With PBE+D3(BJ), we obtain for trigonal Pt1 Se1 Te1 (No. 156) an elastic constant C33 of 76.14 GPa and an elastic constant C44 of 46.45 GPa.